At the DFT (LDA) level, AlIn₂Sb₃(100) [Cmc2₁, no. 36] (8.9 Å thick film) (remark: doubtful: it includes the strain energy of another functional's geometry) shows a γ_surf of 0.50 J/m².
At the hybrid DFT (HSE06) level, AlCMoTi(112̄0) [P6₃mc, no. 186] (4.5 Å thick film) (remark: doubtful: it includes the strain energy of another functional's geometry) shows a γ_surf of 2.69 J/m².
According to PET-OMat-S (machine-learned potential), SnV₈(101) [I4/mmm, no. 139] (8.6 Å thick film) has a γ_surf of 2.22 J/m².
At the r2SCAN+SOC level, MgSe₂Sr(101̄0) [R3̄m, no. 166] (9.5 Å thick film) (remark: doubtful: the cells may differ in a second way, such as a distortion that only some of them made, so their differences needn't come from the stated change) shows a γ_surf of 0.76 J/m².
At the r2SCAN+rVV10 level, Co₂Ge₃RhSc₃(010) [Amm2, no. 38] (22.1 Å thick film) shows a γ_surf of 2.37 J/m².
At the optPBE-vdW level, In₃N₅Sc₂(112̄0) [R3m, no. 160] (7.0 Å thick film) (remark: doubtful: it includes the strain energy of another functional's geometry) shows a γ_surf of 1.58 J/m².
At the optB88-vdW level, S₃SnSr₂(001) [C2/c, no. 15] (4.0 Å thick film) (remark: doubtful: it includes the strain energy of another functional's geometry) shows a γ_surf of 0.71 J/m².
At the WC level, AuCu₂Pd₂(001) [C2/m, no. 12] (8.6 Å thick film) (remark: doubtful: it includes the strain energy of another functional's geometry) shows a γ_surf of 2.00 J/m².
According to DFT-PBEsol, BaCaZn(010) [C2/m, no. 12] (8.8 Å thick film) has a γ_surf of 0.49 J/m².
According to PET-MAD-S 1.6 (machine-learned potential), Nb₁₀Ta(001) [C2/m, no. 12] (14.1 Å thick film) has a γ_surf of 2.47 J/m².
At the DFT (LDA) level, HgS₂SeZn₂(112̄0) [P3m1, no. 156] (9.9 Å thick film) (remark: doubtful: it includes the strain energy of another functional's geometry) shows a γ_surf of 0.42 J/m².
At the r2SCAN+rVV10 level, the (11-20) surface of CsPbTlBr6 [P312] (15.1 Å film) (remark: doubtful: it includes the strain energy of another functional's geometry) shows a γ_surf of 0.11 J/m².
At the WC level, the (010) surface of Cd2ZnSeTe2 [Cmc21] (11.4 Å film) (remark: doubtful: it includes the strain energy of another functional's geometry) shows a γ_surf of 0.30 J/m².
According to DFT (r2SCAN), Br₂Cl₄K₂Mn(101) [I4/mmm, no. 139] (5.7 Å thick film) has a γ_surf of 0.09 J/m².
According to DFT (r2SCAN), La₂O₅Re(100) [I4/m, no. 87] (8.9 Å thick film) (remark: doubtful: it includes the strain energy of another functional's geometry) has a γ_surf of 1.28 J/m².
According to DFT (LDA), CdPb₂SeTe₂(010) [Imm2, no. 44] (12.4 Å thick film) (remark: doubtful: it includes the strain energy of another functional's geometry) has a γ_surf of 0.24 J/m².
At the SG4 level, the (001) surface of InI2 [Pnna] (11.0 Å film) (remark: doubtful: it includes the strain energy of another functional's geometry) shows a γ_surf of 0.00 J/m².
According to hybrid DFT (HSE06), the (100) surface of Rb2TiCl4Br2 [I4/mmm] (10.7 Å film) has a γ_surf of 0.08 J/m².
At the hybrid DFT (HSE06) level, AsLa₂Te(112̄0) [R3̄m, no. 166] (11.0 Å thick film) (remark: doubtful: it includes the strain energy of another functional's geometry) shows a γ_surf of 0.96 J/m².
At the HSE12s level, Sb₂Sc₂YZr(100) [I4mm, no. 107] (4.2 Å thick film) (remark: doubtful: it includes the strain energy of another functional's geometry) shows a γ_surf of 1.26 J/m².
According to rMS-RPBEl, Mg₃Rh₂RuSn₃(101̄0) [P6̄2m, no. 189] (6.5 Å thick film) (remark: doubtful: it includes the strain energy of another functional's geometry) has a γ_surf of 1.27 J/m².
At the r2SCAN+SOC level, IrRh(100) [Pmmn, no. 59] (12.1 Å thick film) shows a γ_surf of 2.92 J/m².
According to DFT-PBEsol, AlAu₄(100) [I4/m, no. 87] (10.8 Å thick film) has a γ_surf of 1.19 J/m².
According to rev-vdW-DF2, Br₄Cs₂I₂Tc(100) [I4/mmm, no. 139] (7.8 Å thick film) (remark: doubtful: it includes the strain energy of another functional's geometry) has a γ_surf of 0.20 J/m².